- InGaZnO₄ quenched into the amorphous state at 270 K ps⁻¹, In atom (with a share of the trapped electrons; neighbours O at 2.16, 2.20, 2.25 and 2.30 Å; nearest metal Zn at 2.64 Å; 5.22 Å from the defect) at interstitial H (charge -1; as a hydroxyl; nearest metals Ga at 2.5 Å, Ga at 2.6 Å, Zn at 2.6 Å, Ga at 2.8 Å and Zn at 2.9 Å): HSE06 ΔSCF on r2SCAN geometries (remark: not checked against measurements; a learned potential made the glass; it may ionize in a larger cell; metals trap two of the electrons, and in HSE06 such forms are almost never as stable as charge +1; without the cell's charged background, about 0.2 eV higher per unit of positive charge) core-level In 3d binding-energy shift (relative to its element's mean in the defect-free film) -0.83 eV